At the HISS level, Sn on Ga's site with added H near the interface of amorphous Al2O3 on β-Ga2O3(-201) (0.5 Å from interface 1 on the β-Ga2O3 side) (remark: one site in one model; includes a wider rearrangement of the stack; the same calculation in HSE06 missed its lab check) shows an ε(+2/0) above the β-Ga2O3 valence band maximum of 4.13 eV.
According to HISS, interstitial H near the amorphous SiO2/β-Ga2O3(-201) interface (amorphous SiO2 layer, 1.6 Å away from interface 2, bonded to 1 oxygen when the charge is +1 and to 1 gallium when it is -1) (remark: one site in one model; its depth differs with its charge; the same calculation in HSE06 missed its lab check) has an ε(+1/-1) above the β-Ga2O3 valence band maximum of 4.82 eV.